Computed values

HSE06 hybrid DFT gives interstitial H near the interface of SiO2 with the ±c faces of 4H-SiC (1.2 Å into the amorphous SiO2 from interface 1, the Si face, (0001), of 4H-SiC against SiO2, bonded to 1 C at charge +2, bonded to 1 Si at charge -1) (remark: one site in one model; one charge is only metastable; includes a wider rearrangement of the stack; this method missed its lab check) a Fermi level above the 4H-SiC VBM at which charge states +2 and +1 have equal formation energy of -0.37 eV, a depth of the +2/+1 charge transition level below the conduction band edge of 4H-SiC of 3.51 eV, a (+2/+1) charge transition level above the a-SiO2 VBM of 1.86 eV and a conduction band minimum of amorphous SiO2 minus the (+2/+1) charge transition level of 5.61 eV.